Task: estimate the DFT (r2SCAN) result for ZrPt in Cmcm.
Answer: (ρλ)_max (worst transport axis) 22.8 ×10⁻¹⁶ Ω m²

Task: estimate the r²SCAN+rVV10 result for rhombohedral P2 Se6 Te1 in R3.
Answer: modulus of elasticity in shear 11.7 GPa, elastic modulus (E) 29.5 GPa, Poisson's coefficient ν 0.26, mass per unit volume 4.56 g/cm^3, bulk modulus 18.1 GPa and A_U 2.3

Q: What does DFT (r2SCAN) give for La2GaGe3 in Fmmm?
A: The La 5d contribution to N(E_F) in states per eV per La atom is 0.47, the La 4f contribution to N(E_F) in states per eV per La atom is 0.14, the Ga 4s contribution to N(E_F) in states per eV per Ga atom is 0.070, the Ga 4p contribution to N(E_F) in states per eV per Ga atom is 0.22, the Ge 4s contribution to N(E_F) in states per eV per Ge atom is 0.090 and the Ge 4p contribution to N(E_F) in states per eV per Ge atom is 0.26.

Q: What does r²SCAN+rVV10 give for triclinic C₁₃H₉BrN₂ in P1̄?
A: The elastic tensor component C45 is -0.1 GPa, the elastic tensor component C46 is -0.2 GPa and the elastic tensor component C56 is 0.6 GPa.

Task: estimate the DFT (r2SCAN) result for orthorhombic Pd3 Si5 Sr2 in Ibam.
Answer: DOS at the Fermi level 0.32 per eV per atom

Task: estimate the DFT (r2SCAN) result for tetragonal N1 Ti2 V1 Zn1 in P4/mmm.
Answer: net magnetic moment μ 0.00 μB/atom

Task: estimate the DFT (r2SCAN) result for orthorhombic Ba11 Sr3 in Immm.
Answer: E_f 0.02 eV atom⁻¹

Q: What does DFT (r2SCAN) give for hexagonal Au1 N3 Ti4 in P6₃/mmc?
A: The mean Bader effective charge Q_B of Au is -1.17 e, the mean Bader effective charge Q_B of Ti is 1.69 e and the mean Bader effective charge Q_B of N is -1.86 e.

Task: estimate the r²SCAN+rVV10 result for monoclinic Pd1 Se1 Tl1 in C2/m.
Answer: interband imaginary permittivity ε″ at 0.5 eV 0.25, interband imaginary permittivity ε″ at 0.75 eV 8.0, interband imaginary permittivity ε″ at 1 eV 20, interband imaginary permittivity ε″ at 1.25 eV 23, interband imaginary permittivity ε″ at 1.5 eV 19 and interband imaginary permittivity ε″ at 2 eV 20

Task: estimate the DFT (r2SCAN) result for orthorhombic Cd2 Cs5 Tl11 in Amm2.
Answer: Cs 5p PDOS per atom integrated over occupied states 5.9, band center ε_5p − E_F of occupied Cs states -10.61 eV, Cd 4d PDOS per atom integrated over occupied states 10, band center ε_4d − E_F of occupied Cd states -9.18 eV, Tl 6s PDOS per atom integrated over occupied states 1.6 and band center ε_6s − E_F of occupied Tl states -5.94 eV

Q: What does hybrid DFT (HSE06) give for trigonal calcium metatantalate in P3̄1m?
A: The calculated lowest direct bandgap is 5.87 eV, the calculated band gap including spin-orbit coupling is 5.84 eV and the calculated smallest direct gap including spin–orbit coupling (SOC) is 5.86 eV.
Experiment gives CaTa2O6 (phase not stated) a band gap of 4.0 eV.

Q: What does DFT (r2SCAN) give for Cu4AgBi in F-43m?
A: The unscreened Drude ħω_p is 4.69 eV, the lowest bulk plasmon energy is 12.12 eV, the negative of the ratio of the real to the imaginary part of the permittivity at 633 nm is 0.65, the solar absorptance of an opaque sample is 30 %, the daylight transmittance of a 10 nm film is 25 % and the absorptive part ε_2 of the interband dielectric function averaged from 800 to 2500 nm is 65.